gaseous GeMe2F (name: fluorodimethylgermanium) was studied in G0W0@ωB97X-D3(BJ)//ωB97X-D3(BJ) (remark: not checked against measurements), where its BE of occupied level 7 (levels counted from the highest, degeneracies grouped) equals 14.1 eV, its BE of occupied level 8 (levels counted from the highest, degeneracies grouped) equals 14.5 eV, its BE of occupied level 9 (levels counted from the highest, degeneracies grouped) equals 14.8 eV, its BE of occupied level 10 (levels counted from the highest, degeneracies grouped) equals 15.0 eV, its BE of occupied level 11 (levels counted from the highest, degeneracies grouped) equals 16.9 eV and its BE of occupied level 12 (levels counted from the highest, degeneracies grouped) equals 17.4 eV.

SiHCl$_{3}$ on I-covered, Si-terminated TiSi$_{2}$(111) (C54 phase, I coverage 5.9 nm⁻²) (simulation cell of 1.36 nm² in the surface plane) was studied in optB88-vdW//rev-vdW-DF2 (remark: the same calculation in rev-vdW-DF2 missed its lab check on clean surfaces; a pose with a barely broken bond is lower; an adsorbed state may be short-lived; the layer has a lower arrangement that the search missed), where its coverage-induced change in adsorption energy from the clean surface (positive if weaker) equals -0.04 eV.

one Ga adatom on unsupported monolayer 1H-MoS$_{2}$ with both S sites of one vertical column occupied by O (adsorption site, 81-atom periodic sheet) was studied in r²SCAN+rVV10 (remark: the spin state depends on the k-mesh), where its highest occupied eigenvalue aligned to the electrostatic vacuum potential on the atom's side equals -4.34 eV and its E$_{LUMO}$ vs. vacuum level on the side with the atom equals -4.25 eV.

Within rev-vdW-DF2, an adlayer of EtCp on Al-terminated NiAl(100) (simulation cell of 1.49 nm² in the surface plane) (remark: not checked against measurements; a forced packing, past saturation) is found to have an average formation energy per adsorbed species at 5.4 per square nanometre, relative to CH$_{4}$ and H$_{2}$ in the gas phase of 6.77 eV.